Simulation summary

| formula | space group | theory | shear modulus G [GPa] | Young's modulus (Y) [GPa] |
|---|---|---|---|---|
| WMn₃B₄ | Pmm2, No. 25 | r²SCAN | 197 | 473 |
| Sr₂Au₃Bi | P2₁/m, No. 11 | GGA-PBEsol | 22 | 59 |
| CsZnP | P63/mmc | r²SCAN | 26 | 65 |
| ordered BeTe₀.₇₅Se₀.₂₅ | P4̄m2, No. 115 | r²SCAN | 45 | 110 |
| TiSnO4 | Cmm2 | r²SCAN | 102 | 259 |
| MgMn₂(PO₄)₂ | P2₁/c, No. 14 | r²SCAN+U | 42 | 109 |
| CuSbAs₂ | I4̄2d, No. 122 | r²SCAN | 31 | 81 |
| PrZrIr | Pnma | r²SCAN | 23 | 65 |
| Sc₃Ni₃Zn | Cmcm, No. 63 | r²SCAN | 37 | 100 |
| double perovskite Cs₂AgAsCl₆ | - | r²SCAN+rVV10 | 15 | 39 |
| In₂Se₃ | Cc, No. 9 | r²SCAN+rVV10 | 15 | 38 |
| Ba₅In₂Sb₆ | Pbam, No. 55 | r²SCAN | 21 | 51 |
| BaIn₂Al₂ | I4/mmm, No. 139 | r²SCAN | 32 | 79 |
| Ba₅Bi₃ | P6₃/mcm, No. 193 | r²SCAN+rVV10 | 16 | 40 |
| Nd₃FeO₆ | Cmc2₁, No. 36 | r²SCAN | 55 | 145 |
| GeSi2Te6 | C2/c | r²SCAN+rVV10 | 13 | 32 |
| Ag2ZnSiO4 | Pc | r²SCAN | 18 | 52 |
| Mg₁₄CdBi | P6̄m2, No. 187 | r²SCAN | 19 | 49 |
| LaYO₂(O₂) | Cm, No. 8 | r²SCAN | 57 | 152 |
| orthorhombic Bi₂SiO₅ | Cmc2₁, No. 36 | r²SCAN+rVV10 | 53 | 133 |
| GaSI | I4₁/a, No. 88 | r²SCAN+rVV10 | 9 | 23 |
| Ag2CdGeTe3Se | Cm | r²SCAN+rVV10 | 13 | 36 |
| TbFe₂Al | P3̄m1, No. 164 | r²SCAN | 51 | 129 |
| ordered IrSn₀.₅Si₀.₅ | Pmmn, No. 59 | r²SCAN | 81 | 214 |